A Ga atom (bonded to 4 O; 3.55 Å from the defect) at an O vacancy (charge +2; the missing O was bonded to 3 Ga; nearest metals Ga at 2.2 Å, Ga at 2.6 Å, Ga at 2.9 Å, Ga at 3.1 Å and Ga at 3.1 Å) in amorphous In-Ga oxide (In:Ga = 1:5) was studied in HSE06 on r²SCAN geometries (remark: such values missed their lab check; a learned potential made the glass), where its C_Q(⁷¹Ga) equals -23.2 MHz.
A Ga atom (bonded to 4 O; 2.89 Å from the defect) at an O vacancy holding one H (charge +1; as H on metal; the missing O was bonded to 3 Ga; nearest metals Ga at 1.9 Å, Ga at 2.0 Å, Ga at 2.1 Å, Ga at 3.0 Å and Ga at 3.5 Å) in amorphous Ga-Zn oxide (Ga:Zn = 5:1) was studied in HSE06 on r²SCAN geometries (remark: such values missed their lab check; a learned potential made the glass; the sign means little, as η is near 1), where its C_Q(⁷¹Ga) equals 8.9 MHz.
A Ga atom (bonded to 4 O; 3.18 Å from the defect) at interstitial H (charge -1; as H on metal; nearest metals Ga at 1.7 Å, Ga at 1.8 Å, Ga at 2.6 Å, Ga at 2.9 Å and Ga at 3.2 Å) in a-Ga₂O₃ was studied in r²SCAN (remark: such values missed their lab check; a learned potential made the glass; usually not the lowest form at this charge), where its C_Q(⁷¹Ga) equals -23.8 MHz and its electric field gradient asymmetry parameter equals 0.89.
A Ga atom (bonded to 5 O at 1.88 to 2.06 Å) in a-InGaO (In:Ga = 1:2) (melt-quench model no. 7, without defects) was studied in LAK on r²SCAN geometries (remark: such values missed their lab check; a learned potential made the glass), where its C_Q(⁷¹Ga) equals 15.6 MHz.